Task: estimate the HSE06 result for the S–Zr complex (S_N–Zr_Al) in wurtzite AlN (charge -1, spin 1/2, about C1 symmetry, nucleus: Al with 4 N at 1.82 to 1.91 Å, 3.12 Å from the atom with the most spin) (remark: the ground state is unsure).
Answer: quadrupole coupling eQVzz/h of ²⁷Al -5.49 MHz, field-gradient asymmetry η 0.49, net spin on the atom (in its Voronoi cell) 0.004 electrons, net s spin on the atom (in its PAW sphere) 0.001 electrons, net p spin on the atom (in its PAW sphere) 0.001 electrons and net d spin on the atom (in its PAW sphere) 0.001 electrons

Task: estimate the rev-vdW-DF2 result for the reaction CoCp(CO)2* → CoCp(CO)* + CO* on Si-terminated CoSi2(111) precovered with 2.0 (Cp) per nm² (surface cell area 1.49 nm²) (remark: the layer rearranges into a higher form than its reference, and a lower one may exist; the search may have missed a lower arrangement of the layer).
Answer: Co-C distance in the transition state (breaking bond) 3.06 Å, magnitude of the transition state's imaginary frequency (rigid slab) 42 cm-1, net Bader charge on the adsorbate in the transition state -0.58 e and zero-point correction to the forward barrier -0.03 eV

Task: estimate the TASK on r2SCAN+rVV10 geometries result for FE Hf₀.₅Zr₀.₅O₂(111) (Pca2_1) between (111)-oriented platinum plates with no voltage across them (6 cation planes thick, ordered alloy, fcc Pt strained to fit the film, abrupt single-domain model, polarization counted from cubic fluorite, with 1/2 H added for each outermost cation at its top interface, polarized toward the top interface) (remark: not checked against measurements; an electrode reconstructed; an electrode reconstructed in the reference capacitor).
Answer: shift of the top interface's electron barrier from the stoichiometric interface's -0.30 eV

Task: estimate the ωB97M-V/C-PCM//B3LYP-D4 result for the aqueous cleavage of the Si-O bond of Si(OH)3-OSi(OH)2F (a cluster model of SiO2) by acid hydrolysis with H3O⁺ (3 further explicit waters, etchant at 1 mol/L, an alternative to the lowest path found, associative path) (remark: this method missed its lab check; probably too high, as the hydronium must stay beside the bond).
Answer: Gibbs energy barrier at 25 °C (largest rise from the reactants or any minimum reached first) 112.7 kJ/mol

Task: estimate the r²SCAN result for an In atom (bonded to 6 O; 2.44 Å from the defect) at interstitial H (charge +1; as a hydroxyl; nearest metals Ga at 2.3 Å, In at 2.4 Å, Ga at 2.6 Å, In at 3.0 Å and In at 3.4 Å) in a-In-Ga-O (cation ratio In:Ga = 2:1) (remark: such values missed their lab check, which had only other elements; a learned potential made the glass).
Answer: quadrupole coupling C_Q of ¹¹⁵In -265 MHz and field-gradient asymmetry η 0.80

Task: estimate the r2SCAN ΔSCF on r2SCAN+rVV10 geometries result for a Cl atom (bonded to W, and to 2 Rh of the surface; Cl-W 2.59 Å, Cl-surface Rh 2.49 to 2.52 Å) of intact adsorbed WOCl4 on pristine Rh(111) (1.01 nm⁻² coverage) (remark: its lab check passed, but had no case like this; partly dissociated, with a bond stretched by over 18%; at best metastable, as a reacted form is lower).
Answer: core-level Cl 2p3/2 binding energy (from the Fermi level, calibrated to one measured line) 198.74 eV

Q: What does r²SCAN give for a Ga dangling-bond site backed by three N and substituted with Ge, near the interface of SiO₂ on the polar orientations of Al₀.₂₅Ga₀.₇₅N (in the Al₀.₂₅Ga₀.₇₅N layer, 0.6 Å from its metal-polar (0001) boundary with SiO₂ (interface 1)) (remark: one site in one model; one charge is only metastable; includes a wider rearrangement of the stack; the carrier is trapped on other atoms nearby; the same calculation in HSE06 missed its lab check)?
A: The transition level above valence band of Al0.25Ga0.75N (0/-1) is 3.34 eV.

Q: What does r²SCAN give for the 12 non-hydroxyl O atoms (those within 4 Å of the defect) at interstitial H (charge -1; as a hydroxyl; nearest metals Zn at 2.4 Å, In at 2.5 Å, Zn at 2.7 Å, In at 2.8 Å and In at 3.0 Å) in amorphous In-Ga-Zn-O (In:Ga:Zn = 4:1:1) (remark: not checked against measurements; a learned potential made the glass; it may ionize in a larger cell; metals trap two of the electrons, and in HSE06 such forms are almost never as stable as charge +1; without the cell's charged background, about 0.2 eV higher per unit of positive charge)?
A: The mean initial-state O 1s binding-energy shift (relative to the same atoms without the defect) is -0.04 eV.

Task: estimate the HSE06 on r2SCAN+rVV10 geometries result for rock salt ZnO with Li on 8.33% of the cation sites and compensating vacancies on 4.17% of the O sites (stress-free, one quasi-random Zn44Li4O46 cell) (remark: the same calculation in r2SCAN+rVV10 missed its lab check).
Answer: energy relative to the wurtzite phase 199.6 meV per formula unit

Task: estimate the r²SCAN result for Mo diffusion along the coincidence interface of Ru(0001) with β-Si3N4(0001) (25:3 supercell match, relative rotation 30°, with the strain (2.6% and 2.6%) applied to Si₃N₄) (remark: this method missed its lab check; an idealized interface).
Answer: migration barrier of the pair of substitutional Mo and a vacancy on Ru sites (along [2-1-10]) 2.60 eV, migration barrier of the pair of substitutional Mo and a vacancy on Ru sites (along [01-10]) 2.60 eV, migration barrier of the Mo interstitial or interstitialcy (along [2-1-10]) 3.24 eV and migration barrier of the Mo interstitial or interstitialcy (along [01-10]) 3.24 eV

Q: What does PBEsol ΔSCF on r2SCAN geometries give for the Sc–Li complex (Sc_Ga–Liᵢ) in alpha-GaN (charge +1, atom: N with 1 Li at 1.90 Å, 3 Ga at 1.98 to 2.00 Å and 1 Sc at 2.08 Å, 1.9 Å from the defect) (remark: such values missed their lab check)?
A: The core-level N 1s binding-energy shift (relative to the perfect crystal) is 0.17 eV.

Q: What does DD-PBE0 on HSE06 geometries give for the P–vacancy complex (P_Si–V_Si) in zincblende SiC (3C polytype, charge -1, spin 1, about Cs symmetry, nucleus: Si with 4 C at 1.83 to 1.91 Å, 1.83 Å from the atom with the most spin, mean of 2 alike) (remark: the isotropic part lacks core polarization)?
A: The isotropic ²⁹Si hyperfine coupling a is 10.5 MHz and the axial ²⁹Si hyperfine coupling b (A∥ = a + 2b) is -0.40 MHz.

Task: estimate the r²SCAN result for the C–H complex (C_As–Hᵢ) in zincblende BAs (charge 0, C3v symmetry, local vibrational mode: the 5th highest of 9, 2-fold degenerate, in a phonon gap).
Answer: share of the mode's kinetic energy (on a B 1.70 Å from the defect's C, the highest in share of 3 such) 0.23, share of the mode's kinetic energy (on a B 1.70 Å from the defect's C, the 2nd highest in share of 3 such) 0.22, share of the mode's kinetic energy (on a B 1.70 Å from the defect's C, the 3rd highest in share of 3 such) 0.22 and share of the mode's kinetic energy (on the defect's H) 0.12

Q: What does rev-vdW-DF2 give for Ir in place of one Al atom 4.4 Å below the Al/Ir-terminated IrAl(110) surface (remark: this method missed its lab check on pure metals)?
A: The substitution energy (Ir taken from solid Ir, Al returned to solid Al) is 4.01 eV.

Q: What does HSE06 on r2SCAN geometries give for an O atom (bonded to 4 In; 2.99 Å from the defect) at an O vacancy with one H 2.3 Å away (charge -1; as H on metal; the missing O was bonded to 1 In and 2 Zn; the metals nearest to the vacant site are Zn at 1.5 Å, Zn at 1.6 Å, In at 1.8 Å, In at 3.0 Å and In at 3.7 Å) in amorphous In-Zn oxide (In:Zn = 5:1) (remark: such values missed their lab check; a learned potential made the glass; it may ionize in a larger cell; metals trap two of the electrons, and in HSE06 such forms are almost never as stable as charge +1)?
A: The quadrupole coupling C_Q of ¹⁷O is -1.22 MHz.

Q: What does one-shot HSE06 on r2SCAN+rVV10 orbitals and geometries give for a free-standing (100) film of 6 cation layers cut from non-polar orthorhombic (Pbcn) Hf0.5Zr0.5O2 (indexed on a 4.9 × 5.7 × 5.2 Å cell, Hf and Zr in alternate planes, with 1 × (O replaced by NH) on each face per 30 Å² cell) (remark: not checked against measurements)?
A: The energy of the crystal that it was cut from relative to the bulk monoclinic (P21/c) phase is 82.2 meV per cation.